Simulation summary

WC run on Bi2FeSe4, two-dimensional (2D) nanosheet, biaxially strained in plane by +1.5% finished: work function Φ = 4.87 eV